Calculated properties

With r2SCAN meta-GGA, we obtain for N on O's site with added H near the interface of amorphous Al2O3 on amorphous InGa3Zn2O8 (2.5 Å into the amorphous InGa3Zn2O8 from interface 1) (remark: one site in one model; includes a wider rearrangement of the stack; an unsure charge correction; the passivant doesn't stay bonded at the defect; not checked against measurements) a passivation reaction energy (negative if exothermic) exchanging atoms with H2 molecules (Fermi level at mid-gap of amorphous InGa3Zn2O8) of -1.43 eV.
With HSE06 hybrid DFT, we obtain for H_i defect in amorphous In-Ga-Mg oxide, cation ratio In:Ga:Mg = 1:1:1 (site-averaged (n = 4), hydroxyl O bound to 2 In and 1 Mg) (remark: a learned potential made the glass; not checked against measurements) a lowest single-hop barrier (charge +1, the proton moves to another O) of 0.48 eV.
With rev-vdW-DF2, we obtain for the band of the Ga-O stretch of O bonded to Ga and W (one mode per cell) at the reacting site after the step O-H* + WF6 → O-WF5* + HF on amorphous InGaZnO4 with 6.9 OH/nm² (in-plane cell area of 1.2 nm²) (remark: not checked against measurements; one small patch, and a learned potential made the glass; the product may have lower forms; less sure, as it couples to atoms that were held) an infrared intensity (per cell, field normal to the surface) of 10 km/mol.
Calculations on Sn substituting for Ta (SnTa) in tetragonal N3Ta4 (#139) (defect rock-salt structure with ordered vacancies, lowest of the crystallographically distinct sites) with r2SCAN meta-GGA yield a Bader charge of Sn of 0.91 e, a magnetic moment of Sn of 0 μB, a relaxation volume of 5.2 Å³, a shortest Sn-N distance of 2.33 Å and a shortest Sn-Ta distance of 2.72 Å.